{"formula": "Mg2Cd4SeS4Te", "sg": "Cm", "xc": "HSEsol", "remark": "doubtful: it includes the strain energy of another functional's geometry", "energy of mixing from Mg2Cd4Se5Te and Mg2Cd4S5Te in the Cm structure [meV/atom]": 1.360}
{"formula": "Li3PS2O2", "sg": "Fmm2", "xc": "HSE06", "remark": "doubtful", "hole mass (harmonic mean over directions) [m_e]": 1.156}
{"formula": "(010)-oriented ordered Mg₀.₂₅Cd₀.₇₅S₀.₅Te₀.₅ surface", "sg": "Cm", "case": "8.7 Å thick film", "xc": "r2SCAN", "surface energy [J/m²]": 0.35}
{"formula": "(11-20)-oriented SnMnTl₂Cl₆ surface", "sg": "R-3", "case": "7.4 Å thick film", "xc": "PBEsol", "remark": "not the ground state", "surface energy [J/m²]": 0.11}
{"formula": "MnCs₂Cl₆", "sg": "Fm-3m", "xc": "WC", "calculated band gap [eV]": 1.41}
{"formula": "ringwoodite (magnesium orthosilicate)", "case": "Cd replacing Si (CdSi), dopant: Cd, 25%", "experiment": "undoped Mg2SiO4 (forsterite, Pnma): band gap 8.8 eV", "xc": "GW (G0W0 from HSE06)", "remark": "doubtful: the cells may differ in a second way, such as a distortion that only some of them made, so their differences needn't come from the stated change", "calculated widest gap near the Fermi level [eV]": 2.868, "calculated gap between filled and empty levels [eV]": 2.684}
{"formula": "YIr2O6", "sg": "P-31m", "case": "(11-20) surface, 7.8 Å film", "xc": "LDA", "remark": "not the ground state; doubtful: it includes the strain energy of another functional's geometry", "surface energy [J/m²]": 1.77}
{"formula": "GaAlNi₄TiSc", "sg": "Imm2", "xc": "rMS-RPBEl", "remark": "doubtful: it includes the strain energy of another functional's geometry", "formation energy [eV per atom]": -0.57}
{"formula": "(111)-oriented PdSr₂Ba₆ surface", "sg": "Fm-3m", "case": "21.6 Å thick film", "xc": "HISS", "remark": "doubtful", "work function [eV]": 2.33}
{"formula": "(10-10)-oriented AuIr₂Y₃Mg₃ surface", "sg": "P-62m", "case": "12.7 Å thick film", "xc": "HSE06", "remark": "doubtful: it includes the strain energy of another functional's geometry", "surface energy [J/m²]": 1.19}
{"formula": "Ti8SiGeC4S2", "sg": "Imm2", "xc": "PBEsol", "volume [Å³ per atom]": 12.5}
{"formula": "(010)-oriented Ta₃O₇F surface", "sg": "Cmmm", "case": "5.3 Å thick film", "xc": "PBEsol", "surface energy [J/m²]": 1.47}
{"formula": "(010)-oriented TaTi₂Zr₃N₆ surface", "sg": "C2/m", "case": "4.7 Å thick film", "xc": "r2SCAN", "density of states within about 0.2 eV of the Fermi level [states/eV per atom]": 0.548}
{"formula": "Ca2Y4Ag3", "sg": "Amm2", "xc": "WC", "remark": "doubtful: it includes the strain energy of another functional's geometry", "energy of mixing from Ca2Ag and Y2Ag in the P-62m structure [meV/atom]": 62.15}
{"formula": "SbBrCl₃", "sg": "P1", "case": "neutral vacant Br site (VBr) (site 1 of 2), 30 atoms/cell", "xc": "HSE06+D3(BJ)", "calculated widest gap near the Fermi level [eV]": 1.519, "calculated gap between filled and empty levels [eV]": 1.057, "net spin moment of the cell [μB]": 1, "largest spin moment on one atom [μB]": 0.298}
{"formula": "Rh₉La₃B₂Ge", "sg": "P-3m1", "xc": "SOGGA", "formation energy [eV per atom]": -0.61}
{"formula": "Cd2Mn3O8", "sg": "C2/m", "case": "N substituting for O (site 1 of 3), 1 in 16", "xc": "r2SCAN", "remark": "not the ground state; doubtful", "net spin moment of the cell [μB]": 17, "largest spin moment on one atom [μB]": 2.681}
{"formula": "RbLiRuF6", "sg": "P312", "case": "(11-20) surface, 7.9 Å film", "xc": "PBEsol", "electron affinity [eV]": 6.01}
{"formula": "holmium dodecaboride (HoB₁₂)", "sg": "Fm-3m", "case": "(001) surface, 7.4 Å thick film", "xc": "r2SCAN", "magnetic moment [μB per atom]": 0.28}
{"formula": "Pb₂HgBeS₄", "sg": "P-42m", "xc": "PBEsol", "onset of strong absorption (10 per μm) [eV]": 1.521, "reflectance at 589 nm [%]": 31.45, "refractive index at 589 nm": 3.213, "extinction coefficient at 589 nm": 0.998, "refractive index at 193 nm": 1.482, "extinction coefficient at 193 nm": 1.721}
{"formula": "In2Ga2S3Se", "sg": "Cm", "case": "sheet, 1 layer", "xc": "HSE06+D3", "remark": "doubtful", "electron affinity [eV]": 3.94}
{"formula": "Zn₃Ni₂Hf₂", "sg": "C2/m", "xc": "HSE06", "remark": "doubtful: it includes the strain energy of another functional's geometry", "formation energy [eV per atom]": -0.36}
{"formula": "Pd5Au2Zn2", "sg": "C2/m", "xc": "r2SCAN", "shortest distance between two atoms [Å]": 2.618}
{"formula": "Hf2ZrTiN4", "sg": "R-3m", "case": "(11-20) surface, 4.7 Å film", "xc": "r2SCAN+rVV10", "work function [eV]": 3.44}